Bi4 Pt1 Rh3 (P2/m) | r2SCAN | ε2^inter(3 eV): 14 | ε2^inter(5 eV): 7.0
Au1 Sc1 Y1 (P-62m) | r2SCAN | ε2^inter(0.5 eV): 46 | ε2^inter(0.75 eV): 41 | ε2^inter(1 eV): 37 | ε2^inter(1.25 eV): 33 | ε2^inter(1.5 eV): 22 | ε2^inter(2 eV): 13